Simulation summary

alpha-gallium nitride, complex of a H interstitial defect and substitutional Fe on the Ga site (H_i–Fe_Ga), charge +1, spin 5/2, about C3v symmetry, nucleus: Ga with 4 N at 1.93 to 2.08 Å, 4.29 Å from the atom with the most spin by r2SCAN on HSE06 geometries (remark: the isotropic part lacks core polarization; in a test radical the isotropic part was over 25% off the all-electron value) => gallium-69 contact hyperfine constant 15.3 MHz, ⁶⁹Ga anisotropic hyperfine parameter b (A∥ = a + 2b) 2.41 MHz